GGA-PBE predicts that Sn2GeSi (space group P3m1) has a bulk modulus K of 47 GPa.